vacuum-separated ZrO2 (112) slab containing 8 cation planes and constructed from the tetragonal structure (space group P42/nmc), Miller indices referred to a 3.6 × 3.6 × 5.2 Å cell, 3 HCl adsorbed per 37 Å² surface cell on each side | r²SCAN+rVV10 (remark: not checked against measurements; it may have no barrier to the lower form; only metastable) | deviation of the cation interplanar spacing d_1,2 from its bulk value (planes indexed from the surface, averaged over the two film surfaces): 0.7 % | deviation of the cation interplanar spacing d_2,3 from its bulk value (planes indexed from the surface, averaged over the two film surfaces): 3.2 % | deviation of the cation interplanar spacing d_3,4 from its bulk value (planes indexed from the surface, averaged over the two film surfaces): -0.7 % | deviation of the cation interplanar spacing d_4,5 from its bulk value (planes indexed from the surface, averaged over the two film surfaces): 2.1 %